Crystal, Space group, Method, Remark, Magnetic moment [μB/atom]
Hf6InPb, P4/mmm, DFT-r2SCAN, -, 0.00
SrRu2As2, I4/mmm, DFT-r2SCAN, -, 0.00
monoclinic LiNi3Fe2O8, "Cm, no. 8", DFT-r2SCAN, -, 0.00
orthorhombic BeSb2, "C2221, no. 20", DFT-r2SCAN, -, 0.00
monoclinic AgAsSe2, "P21/c, no. 14", DFT-r2SCAN, -, 0.00
CrB-type CaSi, Cmcm, DFT-r2SCAN, -, 0.00
tetragonal CaRh2GaSi, "I4mm, no. 107", r2SCAN+rVV10, -, 0.00
orthorhombic V2BeP, "Pmn21, no. 31", DFT-r2SCAN, -, 0.00
tetragonal CsPd2As2, "P4/mmm, no. 123", DFT-r2SCAN, -, 0.08
cubic Tm4Rh7Sn6, "Im-3m, no. 229", DFT-PBE, 4f moments left out, 0.00
LiBa2OsO6, Fm-3m, DFT-r2SCAN, -, 0.10
orthorhombic Li2Fe3VO8, "Imm2, no. 44", DFT-HSE06, -, 0.36